First-principles data

formula	space group	method	calculated Eg^dir (G0W0+SOC) [eV]	calculated G0W0+SOC direct–fundamental gap difference [eV]
ZnAl2Se4	Fd-3m	G0W0 from r²SCAN (with r²SCAN's spin-orbit coupling added)	2.87	0.00
Ca6SnO8	Fm-3m	G0W0 from r²SCAN (with r²SCAN's spin-orbit coupling added)	5.68	0.00
scandium digermanate (Sc2Ge2O7)	Fd-3m	G0W0 from r²SCAN (with r²SCAN's spin-orbit coupling added)	6.53	0.10
Sb2TeS2	Pnma	G0W0 from r²SCAN (with r²SCAN's spin-orbit coupling added)	1.04	0.09